DFT results

USiO4 [I41/a] / LDA (VWN) (remark: doubtful) / N(E) within ~0.4 eV of EF 0.987 states/eV per atom / spin polarization near the Fermi level 97.96 %
RhPd12Ag3 [P4/mmm, tetragonal], neutral missing Ag atom (site 1 of 2), supercell size: 32 atoms / r²SCAN (remark: doubtful) / N(E) within ~0.4 eV of EF 1.014 states/eV per atom / net magnetic moment of the simulation cell (spin only) 9.723 Bohr magnetons
HfZrBi [Pnma, orthorhombic] / r²SCAN+SOC / N(E) within ~0.4 eV of EF 0.705 states/eV per atom
Hf2FePdCu2Al2 [Pmm2, orthorhombic] / BEEF-vdW / N(E) within ~0.4 eV of EF 0.515 states/eV per atom / maximum local spin moment 1.532 Bohr magnetons
TiCu2Ag6 [Immm, orthorhombic] / r²SCAN / N(E) within ~0.4 eV of EF 0.555 states/eV per atom / spin polarization near the Fermi level 29.35 % / maximum local spin moment 1.294 Bohr magnetons
Ti2CAs [R-3m, rhombohedral], Nb replacing Ti, 1-in-14 replacement / r²SCAN+rVV10 / N(E) within ~0.4 eV of EF 0.524 states/eV per atom
CeNi2P2 [I4/mmm, tetragonal] / HSE (remark: doubtful: the average over energy may be far from the value at the Fermi level itself, and can even change the other way) / N(E) within ~0.4 eV of EF 0.502 states/eV per atom
Y8GaSe4S3 [R-3m], I substituting for Se (site 2 of 2), 1 in 8 / MS0 / N(E) within ~0.4 eV of EF 0.348 states/eV per atom
Nb2Ru6B [Fm-3m, cubic], Ti replacing Nb, 1-in-8 replacement / GGA-PBEsol (remark: doubtful: the average over energy may be far from the value at the Fermi level itself, and can even change the other way) / N(E) within ~0.4 eV of EF 0.763 states/eV per atom
BaFeAl3 [Pm-3m, cubic], Os replacing Fe, 1-in-7 replacement / GGA-PBEsol / N(E) within ~0.4 eV of EF 0.375 states/eV per atom
RuNiGe4 [I4/mcm], Ga substituting for Ge, 12.5% Ga / vdW-DF2 / N(E) within ~0.4 eV of EF 0.533 states/eV per atom
Zr2Cu2Si2AsP [P4mm, tetragonal], Pt replacing Cu, 1-in-8 replacement / optB88-vdW / N(E) within ~0.4 eV of EF 0.184 states/eV per atom